Simulation summary

NiSeS₅F₂ (P1) / rev-vdW-DF2 / energy of mixing ΔE_mix (reference states: NiS₆F₂ and NiSe₆F₂, both in space group P1̄) 2.036 meV atom⁻¹